Computed values

At the HSE level, Sc3Ni2Cd (space group P4/mmm) shows a calculated band gap of 0.00 eV.
At the r2SCAN+rVV10 level, IrCuC4 (space group Cmmm) (lattice fixed to that of IrCuO4) shows a density of states within about 0.2 eV of the Fermi level of 0.366 states/eV per atom.
At the LDA level, HgMn3Se3Te (space group P3m1) (spins alternating (11-20) planes) shows a net magnetic moment of 0.00 μB/atom.
At the PET-OMat-S (machine-learned potential) level, Zr2Ti2Mo3N7 (space group R3m) shows an elastic constant C44 of 161.9 GPa, a Poisson's ratio (Hill average) of 0.328, a longitudinal speed of sound in a polycrystal of 7.380 km/s, a transverse speed of sound in a polycrystal of 3.732 km/s and an elastic Debye temperature of 568.4 K.
At the r2SCAN+rVV10 level, La5SeP4 (space group R-3m) shows a density of states within about 0.2 eV of the Fermi level of 0.235 states/eV per atom.
At the PET-OMat-S (machine-learned potential) level, TiNbBi (space group P4/nmm) shows a lowest optical phonon at the zone centre (negative if imaginary) of 70.12 cm⁻¹.
At the MS2 level, Ba3Ag3Cd2InGe6 (space group F222) shows a density of states within about 0.4 eV of the Fermi level of 0.270 states/eV per atom.
At the HSE12 level, Co4FePtNi12 (space group P-1) (uniaxial [100] strain of -2%) shows a net magnetic moment of 1.21 μB/atom.